First-principles data

| crystal | space group | system | functional | remark | result |
|---|---|---|---|---|---|
| Mo2S3Se | P2/m | - | PBE+D3(BJ) | - | ΔE vs. Pmm2 order -1.625 meV/atom |
| InGaPSb | Ima2 | - | PBEsol | doubtful: it includes the strain energy of another functional's geometry | ΔE vs. Pmm2 order 3.492 meV/atom |
| In3Al3P3Sb2As | Aem2 | - | PBE | - | ΔE vs. Pmm2 order -9.942 meV/atom |
| ordered InP0.25As0.5Sb0.25 | Pm, #6 | - | vdW-DF-cx | doubtful: it includes the strain energy of another functional's geometry | ΔE vs. Pmm2 order 4.178 meV/atom |
| ordered In0.5Al0.25Ga0.25As0.75Sb0.25 | Amm2, #38 | Amm2 order with 50% unlike pairs | vdW-DF-cx | doubtful: it includes the strain energy of another functional's geometry | ΔE vs. Pmm2 order 7.840 meV/atom |
| Ba2ScTaO6 | P4/mmm, #123 | P4/mmm order with 33% unlike pairs | PBE | doubtful: it includes the strain energy of another functional's geometry | ΔE vs. Pmm2 order 0.354 meV/atom |
| InGaAl2N4 | P1 | - | PBEsol | - | ΔE vs. Pmm2 order 0.942 meV/atom |
| Pb4SSeTe2 | C2 | - | AM05 | doubtful: it includes the strain energy of another functional's geometry | ΔE vs. Pmm2 order 6.808 meV/atom |
| ordered InP0.5As0.25Sb0.25 | I-42m, #121 | - | PBE | - | ΔE vs. Pmm2 order -0.782 meV/atom; maximum zone-centre vibrational frequency of the computational cell 294.4 cm-1 |
| ordered Sc0.5In0.25Ga0.25N | Pmmm, #47 | - | WC | doubtful: it includes the strain energy of another functional's geometry | ΔE vs. Pmm2 order 11.01 meV/atom |
| ordered Hg0.5Cd0.5Se0.5Te0.5 | P2221, #17 | - | Stillinger-Weber (force field) | - | ΔE vs. Pmm2 order 0.113 meV/atom |
| ordered InP0.25As0.75 | Amm2, #38 | - | optB88-vdW | doubtful: it includes the strain energy of another functional's geometry | ΔE vs. Pmm2 order 1.694 meV/atom |
| ordered Ba0.5Sr0.5ZrO3 | Fmm2, #42 | - | PET-MAD-S 1.6+D3(BJ) (machine-learned potential) | doubtful: the cells may differ in a second way, such as a distortion that only some of them made, so their differences needn't come from the stated change | ΔE vs. Pmm2 order -13.95 meV/atom |
| Ga4AsSb3 | Fmm2 | Amm2 order with 50% unlike pairs | PBE | - | ΔE vs. Pmm2 order -2.505 meV/atom |
| ordered In0.75Al0.25P0.5As0.5 | Fmm2, #42 | Amm2 order with 50% unlike pairs | PET-OMat-S (machine-learned potential) | - | ΔE vs. Pmm2 order -7.016 meV/atom |
| ordered W0.5Mo0.5O3 | Cmcm, #63 | Cmcm order with 67% unlike pairs | SCAN | doubtful: it includes the strain energy of another functional's geometry | ΔE vs. Pmm2 order 1.462 meV/atom |
| TlGaPAs | P2221, #17 | - | MACE-MPA-0 (machine-learned potential) | - | ΔE vs. Pmm2 order -1.566 meV/atom |
| ordered In0.25Ga0.25Al0.5P0.75As0.25 | Amm2, #38 | Amm2 order with 50% unlike pairs | LDA | doubtful: it includes the strain energy of another functional's geometry | ΔE vs. Pmm2 order 12.01 meV/atom |
| ordered WS1.5Se0.5 | Pmc21, #26 | - | MACE-MPA-0+D3(BJ) (machine-learned potential) | - | ΔE vs. Pmm2 order -1.415 meV/atom |
| TaMo3As4 | Fmm2, #42 | - | r2SCAN+rVV10 | doubtful: it includes the strain energy of another functional's geometry | ΔE vs. Pmm2 order -0.102 meV/atom |
| ordered GaP0.25As0.75 | Amm2, #38 | - | PET-OMAD-S (machine-learned potential) | - | ΔE vs. Pmm2 order 2.287 meV/atom |
| AgCd2AlTe4 | Pm, #6 | - | MACE-MPA-0 (machine-learned potential) | - | ΔE vs. Pmm2 order -13.31 meV/atom |